First-principles data

At the AM05 level, ZrAuAl (Imma) (remark: doubtful: the average over energy may be far from the value at the Fermi level itself, and can even change the other way) shows a density of states within about 0.2 eV of the Fermi level of 1.153 states/eV per atom.
According to SCAN+rVV10, MgLa2Zn3 (P4/mmm) (+4.5% shear strain between [110] and [001]) has a density of states within about 0.2 eV of the Fermi level of 0.754 states/eV per atom.
According to r2SCAN-L, TiAlN2 (Cm) (remark: doubtful: it includes the strain energy of another functional's geometry) has an energy relative to the P3m1 order of -68.28 meV/atom.
At the OFR2 level, Hf5C4Se (R-3m) shows a calculated band gap of 0.00 eV.
At the HSE12 level, Li5PO (P4/mmm) shows a calculated band gap of 1.50 eV.
According to r2SCAN+D3(BJ), Sn2TeSe6 (P-31m) has a volume of 26.9 Å³ per atom.
According to PBEsol, Ag3HfF7 (Cm) (uniaxial [100] strain of +2.4%, laterally clamped) has an electron effective mass of 0.65 electron masses.
At the HSE06 level, hexagonal dipalladium silicide ((11-20) in-plane biaxial strain of -1%) shows a density of states within about 0.2 eV of the Fermi level of 0.161 states/eV per atom, an energy relative to the unstrained cell of 1.495 meV/atom and a mean in-plane stress, positive in tension of -1.733 GPa.
According to vdW-DF3-opt2, PtAgSn6 (R-3) has a formation energy of -0.10 eV per atom.
According to PBEsol, Sc3RhIr2Ge3 (Amm2) has a formation energy of -1.01 eV per atom.
At the HSE06 level, MgSnCl6 (R-3) shows a calculated band gap of 3.72 eV.
At the PBEsol level, AgCuZn4 (C2/m) ((100) in-plane biaxial strain of -3%) (remark: doubtful) shows an energy relative to the unstrained cell of 12.13 meV/atom.
According to MACE-MPA-0 (machine-learned potential), TaV2Mo2Si10 (I4/mmm) has a shear modulus (Hill average) of 142.1 GPa, a Young's modulus (Hill average) of 351.9 GPa, an elastic constant C11 of 363.9 GPa, an elastic constant C12 of 163.2 GPa, an elastic constant C13 of 115.1 GPa and an elastic constant C33 of 507.1 GPa.
At the HSE06 level, BaSrMgS2I2 (Cmmm) shows a volume of 30.8 Å³ per atom.
At the PET-OMAD-S (machine-learned potential) level, Mg2Pb3S4Se (Imm2) shows a lowest optical phonon at the zone centre (negative if imaginary) of -38.93 cm⁻¹.
At the r2SCAN level, Co2Cu3Pt3 (Pm) shows a formation energy of -0.07 eV per atom.
According to evGW0@r2SCAN, KPH (P1) (+3% uniaxial strain along [100], other dimensions held) has a calculated band gap of 4.09 eV.
According to r2SCAN, AgZn2GaTe4 (I-42m) has a calculated band gap of 1.19 eV.
According to HSE06, Rb2Li2ZrTe4 (C222) has an electron effective mass of 0.97 electron masses.
According to BLYP, Zn4Sn2S3Se3 (Cm) has an electron effective mass of 1.20 electron masses.
According to HSE06, NaO2Cl (Cmcm) has a formation energy of -0.63 eV per atom. Measurements on NaO2Cl (C2/c) find a formation enthalpy of -72.65 kcal/mol (298 K).
At the HSE06 level, SrAsH (R3m) shows a calculated smallest direct gap of 2.448 eV, a hole mass (harmonic mean over directions) of 0.273 m_e and a median energy of the optical transitions of 5.311 eV.
At the MS1 level, BeAg2SiS4 (P1) shows a calculated band gap of 2.24 eV.
At the HSE06+D3(BJ) level, nickel diselenide (NiSe2) (P63mc) shows a calculated band gap of 0.00 eV.
According to LDA, FeIr3 (Pm-3m) (remark: not the ground state; doubtful) has a volume of 12.9 Å³ per atom.
At the r2SCAN level, Rb2BaIrO4 (P-4m2) shows a largest spin moment on one atom of 1.675 μB.
At the OFR2 level, Pd7Tl (Fm-3m) shows a density of states within about 0.2 eV of the Fermi level of 1.398 states/eV per atom.
At the AM05 level, ZnCuAl4O8 (F-43m) shows a magnetic moment of 0.07 μB per atom.
According to r2SCAN+rVV10, Cr6InSi (Pm-3) has a calculated band gap of 0.00 eV.
According to rev-vdW-DF2, Sn3S3Se2Te (P3m1) ((0001) in-plane biaxial strain of +1.6%) has an energy relative to the unstrained cell of 4.177 meV/atom and a mean in-plane stress, positive in tension of 1.632 GPa.
According to PET-MAD-S 1.6 (machine-learned potential), Cs4AuI2Cl (P-1) has a formation energy of -1.57 eV per atom.
According to rev-vdW-DF2, H3CdSCl3 (Pm) has a mean distance from the Cl site to its 2 nearest neighbours of 2.456 Å.